Within r2SCAN+rVV10, the MgSc2S4(110)/cubic C(110) interface is found to have a shortest interatomic distance across the interface of 1.84 Å.
the hexagonal MoS2(0001)/4H SiC(0001)A interface was studied in r2SCAN+rVV10, where its shortest interatomic distance across the interface equals 2.35 Å.
Within r2SCAN+rVV10, the Ni3S2(10-11)/PdP2O6(010) interface, lattice match 2 is found to have a shortest interatomic distance across the interface of 1.95 Å.
Within r2SCAN+rVV10, the NiSi2(111)/Y2Si2O7(110) interface is found to have a shortest interatomic distance across the interface of 1.74 Å and a dipole-induced potential shift at the interface of 1.28 eV.
Within r2SCAN+rVV10, Fm-3m Au(100) on I4/mmm Nd2O2Te(103), fit 3 is found to have a shortest interatomic distance across the interface of 2.31 Å and a dipole-induced potential shift at the interface of 1.49 eV.
the LiPd(0001)/GaPO4(10-12) interface was studied in r2SCAN+rVV10, where its shortest interatomic distance across the interface equals 1.86 Å and its dipole-induced potential shift at the interface equals -1.58 eV.
the RbSmSe2(10-14)/Cu2O(110) interface was studied in r2SCAN+rVV10, where its shortest interatomic distance across the interface equals 2.21 Å and its dipole-induced potential shift at the interface equals -0.480 eV.
Within r2SCAN+rVV10, the SrTl(110)/InGaP2(100) [zincblende (110)] interface, lattice match 3 is found to have a shortest interatomic distance across the interface of 2.92 Å and a dipole-induced potential shift at the interface of -1.50 eV.
the hexagonal Co(0001)/Ca5P3O12F(0001) interface was studied in r2SCAN+rVV10, where its shortest interatomic distance across the interface equals 2.06 Å and its dipole-induced potential shift at the interface equals 1.67 eV.
the NiSb(10-10)/t-HfO2(001) interface was studied in r2SCAN+rVV10, where its shortest interatomic distance across the interface equals 2.74 Å and its dipole-induced potential shift at the interface equals -0.543 eV.
Within r2SCAN+rVV10, the ZrC(100)/CaCN2(01-12) interface is found to have a shortest interatomic distance across the interface of 2.44 Å and a dipole-induced potential shift at the interface of 0.814 eV.
I41/amd Sn(101) on P63/mmc K3As(0001), fit 2 was studied in r2SCAN+rVV10, where its shortest interatomic distance across the interface equals 2.76 Å and its dipole-induced potential shift at the interface equals 2.92 eV.